DFT results

Calculations on neutral interstitial Ni in IrPtNi2Si4 in Pm, #6 (32 atoms/cell) with GGA-PBEsol yield a largest shift of a host atom of 0.227 Å. Calculations on neutral interstitial Au in AuSn2Sb2 in P-1, #2 (30 atoms/cell) with GGA-PBEsol yield a largest shift of a host atom of 0.542 Å.